DFT results

GaCl3 bound to hydroxylated bixbyite-phase In2O3(111), areal density of bridging OH 3.4/nm², molecular adsorbate, areal density 0.56 nm⁻²
functional: r2SCAN+rVV10
shortest bond from adsorbate Cl to surface In: 2.77 Å
shortest bond from adsorbate Ga to surface O: 1.85 Å
shortest hydrogen bond (O-H···Cl, from the surface's H to the acceptor): 2.25 Å
largest change in Ga-Cl bond length on adsorption: 0.156 Å